Computed values

crystal; space group; system; functional; remark; result; observed
Co₂PBr; P6̄m2; -; PW91; doubtful: it includes the strain energy of another functional's geometry; heat of formation -0.2 eV atom⁻¹; -
ordered In₁.₅Al₀.₅S₃; R3; Sn_In center (site 1 of 3), 1 out of 9; PBE0; -; "calculated maximum bandgap in the neighbourhood of the Fermi energy 1.168 eV; calculated E_gap (HOMO-LUMO) 0.000 eV"; -
L12 LaPd3; Pm-3m; -; DFT (PBE); doubtful; D(E) averaged from about 0.2 eV below to about 0.2 eV above EF 0.242 states/eV per atom; -
Zr; Fm-3m; (001) surface, 11.3 Å film; PET-MAD-S 1.6 (machine-learned potential); -; surface energy 1.6 J m⁻²; Zr (α (hcp), P63/mmc): mean surface energy = 1.9 J/m²
ordered In₀.₅Ga₀.₅S; P3̄m1; As_S center (next to 3 Ga), dopant: As, 25%; PBE+D3; doubtful; "net spin magnetisation per cell 0.171 Bohr magnetons; largest single-site spin moment (m_max) 0.041 Bohr magnetons"; -
3R-MoSe₂; -; free-standing 2D crystal, 1-layer-thick film; PET-OMat-S+D3(BJ) (machine-learned potential); -; cleavage energy 0.5 J m⁻²; -
TiGeO4; Cmmm; -; rigid-ion Morse (force field); -; volume per atom 10 Å³/atom; -
PdNi3GeSi; P21/m; (010) surface, 7.5 Å film; MACE-MPA-0 (machine-learned potential); -; surface energy 1.7 J m⁻²; -
ZnCdGeSiO6; R3; -; SevenNet-0+D3(BJ) (machine-learned potential); -; bulk modulus B 161 GPa; -
LiIr; P6̄m2; (112̄0)-oriented surface, 4.0 Å thick layer; DFT (PBEsol); -; surface energy 2.2 J m⁻²; -
Ta₂CN; P4/mmm; -; DFT (PBEsol); -; D(E) averaged from about 0.4 eV below to about 0.4 eV above EF 0.361 states/eV per atom; -
SrCu₂O₃; Cmmm; (1 0 0)-oriented surface, 8.0 Å thick layer; revPBE; -; ionization potential 4.1 eV; -
A-La₂O₃; -; (0001)-oriented surface, 18.1 Å thick layer; PET-OMat-S (machine-learned potential); -; surface energy 0.7 J m⁻²; -
Pb; -; (0001) surface slab, thickness ~12 Å, Na replacing the outermost Pb atoms; DFT (PBEsol); doubtful; D(E) averaged from about 0.2 eV below to about 0.2 eV above EF 0.571 states/eV per atom; -
Ti₂Zn₅Rh; I4/mmm; -; DFT (PBE); -; D(E) averaged from about 0.4 eV below to about 0.4 eV above EF 0.800 states/eV per atom; -
Li2Sr2CTe; Pmn21; -; PBE+D3(BJ); doubtful: it includes the strain energy of another functional's geometry; heat of formation -0.4 eV atom⁻¹; -
IrPdGe; P4/nmm; (100) surface, 7.7 Å film; RPBE; -; workfunction 4.5 eV; -
Hf₅CN₄; R3̄m; -; DFT (PBEsol); doubtful; D(E) averaged from about 0.4 eV below to about 0.4 eV above EF 0.256 states/eV per atom; -
NiTe₂; C2/m; Co_Ni center, -0.75% biaxial strain in the (101̄0) plane, 1/8 doping; DFT (LDA); -; D(E) averaged from about 0.4 eV below to about 0.4 eV above EF 0.524 states/eV per atom; -
CsCo₂As₂; I4/mmm; Cu_Co center, 1 out of 10; DFT (PBEsol); -; substitution energy 1.2 eV; -
AlBN₂; R3m; (112̄0)-oriented surface, 7.1 Å thick layer; HSE06@PBE; -; calculated min. direct gap 3.550 eV; -
NbWTe4; -; sheet; DFT (LDA); -; "average distance from each atom to its closest neighbor 2.717 angstrom; thickness between the outermost atoms 3.827 angstrom; cell parameter a 3.512 angstrom; cell parameter along the b axis 6.085 angstrom; average distance from Te to its 3 nearest neighbors 2.740 angstrom"; -
B₃As₂Sb; Imm2; (1 0 0)-oriented surface, 3.5 Å thick layer; DFT (PBE); -; ionization potential 5.1 eV; -
ordered Sn₀.₂₅Ge₀.₇₅Se₀.₅Te₀.₅; Cm; (0 1 0)-oriented surface, 10.3 Å thick layer; HSE06@PBE; -; electron affinity (EA) 3.9 eV; -